Computed values

Crystal, System, Theory, Remark, Initial-state O 1s core-level binding energy shift relative to the O average in the defect-free film [eV], Initial-state ΔBE(O 1s) vs. the same atom without the defect [eV]
amorphous InGaZnO4 of low density (4.75 g/cm³), "O atom (bonded to 1 In, 1 Ga and 1 Zn; 3.37 Å from the defect) at an O vacancy holding one H (charge +1; as H on metal; the missing O was bonded to 3 In; nearest metals In at 2.2 Å, In at 2.2 Å, In at 3.0 Å, Zn at 3.2 Å and In at 3.7 Å)", r2SCAN meta-GGA, "not checked against measurements; a learned potential made the glass; without the cell's charged background, about 0.2 eV higher per unit of positive charge; with the core hole its sign may differ", 0.09, 0.17